Simulation summary

Crystal  Case  Functional  Remark  Result
(2×1)-reconstructed Si(100) surface with each dimer atom capped by a single Br  etch step (*Si)2(*SiBr)SiBr + NH3(g) → (*Si)2(*SiBr)Si(NH2) + HBr(g) (NH3 replacing Br), 1.18 nm² cell  rev-vdW-DF2//r2SCAN+rVV10  r2SCAN+rVV10 missed its lab check on barriers  activation barrier (from the adsorbed state) 0.42 eV; transition-state energy (relative to the separated reactants) 0.25 eV; reverse barrier (from an intermediate) 0.26 eV; overall barrier (largest rise from any state to a later one, desorption included) 0.59 eV
F-covered α-cristobalite SiO2(101), 4.9 F per nm²  ligand transfer F* + Htfac → tfac* + HF (tfac = trifluoroacetylacetonate), which hands tfac to a top Si atom (originally bonded to 3 O and 1 F), 1.63 nm² cell  r2SCAN+rVV10  this method missed its lab check on barriers  activation barrier (from the adsorbed state) 1.28 eV; transition-state energy (relative to the separated reactants) 0.68 eV; reverse barrier (from the adsorbed products) 0.04 eV